Computed values

1. Ta3Ti2C5 (R-3m): r²SCAN ΔH_f -0.89 eV atom⁻¹
2. BaSiTe3 (P-1): PBEsol+D3(BJ) (remark: doubtful: it includes the strain energy of another functional's geometry) ΔH_f -0.64 eV atom⁻¹
3. Ca4Cu3AgTe4F4 (I-42m): PBEsol+D3 (remark: doubtful: it includes the strain energy of another functional's geometry) ΔH_f -1.93 eV atom⁻¹
4. YNi2CuGa4 (R-3m): r²SCAN+rVV10 ΔH_f -0.43 eV atom⁻¹
5. Sr4Mg4GaSn3 (Pm): PBEsol ΔH_f -0.54 eV atom⁻¹
6. BeZnS2 (Pna21): HSE06 ΔH_f -1.07 eV atom⁻¹
7. Al2B6P2Sb5As (Cm): optPBE-vdW (remark: doubtful: it includes the strain energy of another functional's geometry) ΔH_f 0.30 eV atom⁻¹
8. ScTi5Co6 (Immm): PET-OMat-S (machine-learned potential) ΔH_f -0.39 eV atom⁻¹